DFT results

Calculations on the reaction O-Mn(C5H5)* + NH3 → O-Mn(NH2)* + CpH (co-reactant's ligand exchange; following O-H* + MnCp2 → O-Mn(C5H5)* + CpH; the grafted Mn is bonded to one O and one OH of the surface) on α-cristobalite SiO<sub>2</sub>(101) with single silanols (one OH per surface Si) at 4.9 per nm² (surface cell area 1.63 nm²) with transition-state theory on r2SCAN+rVV10 (remark: this method missed its lab check on barriers; the products lie above the transition state; the reference surface isn't in its lowest form) yield a log10 of the reaction rate per free site in s⁻¹ from the gas at 1 Torr and 200 °C of -0.7, a log10 of the reaction rate per free site in s⁻¹ from the gas at 1 Torr and 300 °C of -0.2, a log10 of the reaction rate per free site in s⁻¹ from the gas at 1 Torr and 400 °C of 0.2, a log₁₀ of the first-order rate constant for reaction from the adsorbed state, in s⁻¹, at 100 °C of -3.5, a log₁₀ of the first-order rate constant for reaction from the adsorbed state, in s⁻¹, at 200 °C of -0.2 and a log₁₀ of the first-order rate constant for reaction from the adsorbed state, in s⁻¹, at 300 °C of 2.0.